Simulation summary

## KMo2O4 (space group C2/c)
r2SCAN meta-GGA results
total magnetic moment per atom: 0.00 Bohr magnetons per atom

## MoN (space group Cmce), slab: large
r2SCAN meta-GGA results
remark: −2.63 eV and −1.83 eV on other faces
ΔE_ads(CO) at the r²SCAN level: -1.95 eV

## Ti7SnNb4O26(0 0 1) slab (space group P2/m), on: cation
r2SCAN meta-GGA results
energy change upon NH3 adsorption on a metal or metalloid ion: -1.14 eV

## BeCo35O36 (space group Pm)
r2SCAN+U results
compression modulus: 145 GPa

## Li3In2AlTe6(1 0 3) slab (space group I-42d)
r2SCAN+rVV10 results
surface energy γ: 0.47 J/m2

## Dy2NiSn6 (space group Cmmm), (151) surface, no spin
r2SCAN meta-GGA results
surface energy γ: 0.91 J/m2

## CsYbGaSe3 (space group Cmcm)
r2SCAN meta-GGA results
remark: the magnetic order is undecided
total magnetic moment per atom: 0.03 Bohr magnetons per atom

## Cs3InI4 (space group Im-3m)
r2SCAN+rVV10 results
CB to CB+1 separation ΔE at the CBM k-point: 1.18 eV
minimum VB1–VB2 splitting over states near the VBM: 0.24 eV
mh* along the lightest direction: 1.16 m_0
highest hole effective mass in any crystal direction: 1.16 m_0
depth of the highest opposite-spin valence state below the valence band maximum: 0.00 eV
splitting between the top two valence bands at the VBM: 0.92 eV

## MgAl2HfN4 (space group R-3m)
r2SCAN meta-GGA results
total magnetic moment per atom: 0.00 Bohr magnetons per atom

## Ti5V7O28 (space group R3)
r2SCAN+U results
compression modulus: 60 GPa

## Mg3IrW4O16 (space group P2/c)
r2SCAN+U results
total magnetic moment per atom: 0.04 Bohr magnetons per atom

## NaNi2AlO6 (space group P2/m)
r2SCAN+U+rVV10 results
V/N: 11.0 Å^3/atom

## ThMnSi (space group P4/nmm)
r2SCAN meta-GGA results
G: 54 GPa
E: 135 GPa

## AgGaTe2 (space group I-42d)
r2SCAN+rVV10 results
ρ: 5.96 g/cc
E_hull (compound itself excluded from the hull): -25 meV atom⁻¹
cohesive energy of the solid: 3.10 eV per atom
measured: density = 6.05 g/cm³ (chalcopyrite, X-ray), cohesive energy = 2.81 eV per atom (heat of atomization)

## ErOF (space group P2_1/c), point defect Na(i)
r2SCAN, against HSE06's band edges results
remark: 4f levels left out
donor CTL below the CB minimum: 0.92 eV
deepest defect level measured from the nearest band edge: 0.92 eV

## La23GdCu7AuO48 (space group P1)
r2SCAN+U results
remark: the magnetic order is undecided
total magnetic moment per atom: 0.09 Bohr magnetons per atom

## Ni3GeTe2 (space group P6_3/mmc)
r2SCAN+rVV10 results
formation energy: -0.26 eV per atom

## Cu2GeSe3 (space group Cc)
the study of doping limits (r2SCAN, against HSE06's band edges) results
n-type Fermi-level limit below EC: -0.04 eV
p-type dopability limit above the valence band edge: -0.67 eV

## Si4O8Se (space group P1)
r2SCAN meta-GGA results
ρ: 2.59 g/cc
E_hull (compound itself excluded from the hull): 16 meV atom⁻¹
cohesive energy of the solid: 6.15 eV per atom

## CaLaTaO4F2 (space group P-1)
HSE06 hybrid DFT results
calculated minimum direct band gap: 6.14 eV

## ordered Hg0.5Zn0.5SnP2 (space group I-42m)
the study of doping limits (r2SCAN, against HSE06's band edges) results
p-type dopability limit above the valence band edge: 0.34 eV
n-type Fermi-level limit below EC: -0.43 eV

## Ta5Fe8Al3Sb2 (space group R3m), no spin
r2SCAN meta-GGA results
ρ: 10.92 g/cc
cohesive energy of the solid: 5.36 eV per atom

## NaNiGa2Ge (space group I4mm)
r2SCAN meta-GGA results
total magnetic moment per atom: 0.00 Bohr magnetons per atom

## KCa2Ta3O10 (space group P-1), no spin
r2SCAN meta-GGA results
V/N: 13.9 Å^3/atom

## CuAlSi2N4 (space group I-4)
r2SCAN meta-GGA results
compression modulus: 236 GPa

## BaMgSbCl (space group R-3m)
r2SCAN+rVV10 results
V/N: 32.2 Å^3/atom

## Li7Pt2Ag9Sn6 (space group P3m1)
r2SCAN meta-GGA results
ρ: 8.07 g/cc
E_hull (compound itself excluded from the hull): 50 meV atom⁻¹
cohesive energy of the solid: 3.11 eV per atom
N(EF): 0.24 per eV per atom

## GdIn6GaSe20(1 0 -1) slab (space group P2_1)
r2SCAN+rVV10 results
surface energy γ: 0.18 J/m2

## RhPtAs (space group P-62m)
r2SCAN meta-GGA results
formation energy: -0.24 eV per atom

## CuMgBeAlS4 (space group Pc)
r2SCAN meta-GGA results
total magnetic moment per atom: 0.00 Bohr magnetons per atom

## CaMg2Zr3N6 (space group Fddd)
r2SCAN meta-GGA results
total magnetic moment per atom: 0.00 Bohr magnetons per atom

## Sr2BiInS5 (space group Cmc2_1)
r2SCAN+rVV10 results
V/N: 24.9 Å^3/atom